Calculated properties

We ran ωB97X-D3(BJ) on the first-order saddle point on the gas-phase protolysis pathway from Pt(CH2CHCH2)2 + CH3CH2OH to Pt(CH2CHCH2)(CH3CH2O) + CH3CHCH2 (singlet path) and found that its H-C distance (forming bond) is 1.34 Å and its H-C Mayer bond order (forming bond) is 0.57.
We ran ωB97X-D3(BJ) on the product complex of the gas-phase protolysis Ni(CH2CHCH2)2 + PH3 → Ni(CH2CHCH2)(PH2) + CH3CHCH2 (singlet) and found that its H-C distance (bond that the reaction forms) is 1.10 Å and its H-C Mayer bond order (bond that the reaction forms) is 0.96.
We ran ωB97X-D3(BJ) on the reactant complex of the gas-phase protolysis Ga(C2H5)F2 + HF → GaF3 + C2H6 (singlet) and found that its H-C distance (bond that the reaction forms) is 3.57 Å and its H-C Mayer bond order (bond that the reaction forms) is 0.00.
We ran ωB97X-D3(BJ) on the pre-reaction complex of the gas-phase protolysis Al(C2H5)(NH2)2 + NH3 → Al(NH2)3 + C2H6 (singlet) and found that its H-C distance (bond that the reaction forms) is 3.08 Å and its H-C Mayer bond order (bond that the reaction forms) is 0.00.
When the transition state of the gas-phase protolysis Ti(CH3)2Cp2 + HCOOH → Ti(HCOO)(CH3)Cp2 + CH4 (singlet path) is calculated with ωB97X-D3(BJ), the H-C distance (forming bond) is 1.32 Å and the H-C Mayer bond order (forming bond) is 0.51.
When the gas-phase Co(CH2CHCH2)(CO)3 + SiHCl3 silylation product complex before separation into Co(SiCl3)(CO)3 and CH3CHCH2 (singlet) is calculated with ωB97X-D3(BJ), the H-C distance (bond that the reaction forms) is 1.10 Å and the H-C Mayer bond order (bond that the reaction forms) is 0.96.
We ran ωB97X-D3(BJ) on an intermediate of the gas-phase protolysis Pt(CH3)3Cp + HBr → Pt(CH3)2CpBr + CH4 (singlet, whose only reacting bonds are the old Pt-C and the new H-C) and found that its H-C distance (bond that the reaction forms) is 1.15 Å and its H-C Mayer bond order (bond that the reaction forms) is 0.72.